First-principles data

[transition-state theory on r²SCAN+rVV10] a-HfO₂ (6.7 OH/nm²), reaction [C8H17O3P]H* + HfCp(NMe2)3 → [C8H17O3P]Hf(C5H5)(NMe2)2* + HNMe2 (HfCp(NMe2)3 = (cyclopentadienyl)tris(dimethylamido)hafnium) at a full inhibitor layer of octylphosphonic acid (bound by OctPO3H2 + OH* → PC8H17O3* + H* + H2O; 5.0 per nm²), 1.19 nm² cell, gas at 10 Pa (remark: not checked against measurements; from a constrained structure, not a true saddle; one patch of a glass that a learned potential made; the reference layer relaxed to a lower form; with estimated vibrations): Arrhenius activation energy of the reaction from the adsorbed state at 250 °C = 7.48 eV, log10 of the pre-exponential factor for the reaction from the adsorbed state in s⁻¹ at 250 °C = 8.1, log10 of the first-order rate constant for reaction of the adsorbed species, in s⁻¹, at 250 °C = -64.0, lg of the reactive collision probability at the surface at 250 °C = -78.1
[rev-vdW-DF2//r²SCAN+rVV10] clean TiN(100), reaction C6H9* + H2 → BuCCH + H* at a full inhibitor layer of 1-hexyne (bound by BuCCH → C6H9* + ½ H2; 5.6 per nm²), 1.78 nm² cell (remark: r2SCAN+rVV10 missed its lab check on layers' densities and losses): activation barrier from the adsorbed state = 0.63 eV, apparent barrier (transition state vs. separated reactants) = 0.34 eV, energy of the adsorbed products relative to the separated reactants = 0.19 eV, ΔEr for non-interacting reactants going to non-interacting products = 1.41 eV, reaction energy from the separated reactants to the separated products, with the surface annealed = 0.91 eV, E_des of the gaseous product = 1.22 eV
[HSE06-D3(BJ)//r²SCAN+rVV10] a-SiO₂ (4.1 OH/nm²), reaction C4H7O2* + H2O → nPrCOOH + OH* at a full inhibitor layer of butanoic acid (bound by nPrCOOH + OH* → C4H7O2* + H2O; 3.4 per nm²), 1.45 nm² cell (remark: r2SCAN+rVV10 missed its lab check on layers' densities and losses; a higher saddle may lie on the way; one patch of a glass that a learned potential made; the slab has a lower form): activation barrier from the adsorbed state = 0.94 eV, apparent barrier (transition state vs. separated reactants) = 0.49 eV
[transition-state theory on r²SCAN+rVV10] bare tungsten(110), reaction WCl5 → WCl4* + Cl* at a full inhibitor layer of butanethiol (bound by BuSH → C4H9S* + ½ H2; 6.1 per nm²), 1.48 nm² cell, gas at 10 Pa (remark: not checked against measurements; from a constrained structure, not a true saddle; the adsorbed precursor is ionized, so this holds only at about one per cell; the inhibitors move aside, over an unknown barrier; the top may be a constrained point on the way into the layer; with estimated vibrations): log10 of the first-order rate constant for reaction of the adsorbed species, in s⁻¹, at 400 °C = -10.5